r2SCAN run on LaIr2P2 in I4/mmm, under an applied pressure of 6 GPa finished: density of states N(E) averaged over approximately E_F ± 0.2 eV = 0.487 states/eV per atom
PBEsol run on scheelite-type LuVO4, +1.2% biaxial strain parallel to (110) finished: total (electronic + ionic) dielectric constant = 17.3
r2SCAN run on Hf3TiIn in Imm2, +2% strain applied along the [100] axis finished: lowest Γ-point phonon frequency excluding acoustic modes (imaginary reported as negative) = 53.01 1/cm
PBEsol run on In3GaB2As6 in P3m1 (remark: without LO-TO splitting) finished: top zone-centre optical mode = 636 1/cm
HSE06 run on TaNiGe2 in P4/mmm (remark: without LO-TO splitting) finished: top zone-centre optical mode = 199 1/cm
HSE06 run on Ca2SeH2 in I4/mmm finished: Debye temperature derived from elastic moduli = 388.8 K
PBEsol run on Ba2MgH6 in Fm-3m finished: calculated E_g = 2.24 eV
r2SCAN run on HfRuFeAl in F-43m finished: density = 10.41 g/cm^3, nearest-neighbor distance averaged over all atoms = 2.658 Å, a-axis length = 6.138 Å, average nearest-neighbor distance at the 8-coordinate Fe site = 2.658 Å